DFT results

According to r2SCAN, B3 Re2 (P6₃/mmc, #194) has a ΔHf of -0.4 eV/atom. At the r2SCAN level, B2 Gd1 K1 Pt6 (P6/mmm, #191) shows a maximum local magnetic moment of 7.04 μ_B, a saturation magnetic polarisation Js of 0.42 T, an abs(P(EF)) of 10 % and an energy advantage of parallel spin alignment over the best alternative arrangement of 0.0 meV per magnetic atom. According to r2SCAN, Ga1 Li1 Mg2 (Fm3̄m, #225) has a magnetic moment per atom of 0.0 μB/atom. According to r2SCAN+U, Cr2 O7 V2 (P1̄, #2) has an average volume per atom of 10 Å³ per atom. According to r2SCAN+U, spinel MgRh2O4 (Fd-3m) has a magnetic moment per atom of 0.0 μB/atom. According to r2SCAN, As1 Rh1 Sc1 (F4̄3m, #216) has a magnetic moment per atom of 0.0 μB/atom. At the r2SCAN+rVV10 level, Pa1 Se3 Tl1 (P6₃mc, #186) shows a magnetic moment per atom of 0.0 μB/atom. At the r2SCAN level, Bi1 Br1 La4 O4 (Imma, #74) shows a ρ of 6.65 g/cc, a ΔE vs. competing phases of -52 meV atom⁻¹ and a cohesive energy of 6.23 eV/atom.